At the HSE level, the (100) surface of MgAuCu2 (I4/mmm) (5.8 Å film) shows a DOS near EF (about ±0.2 eV) of 0.280 states/eV per atom.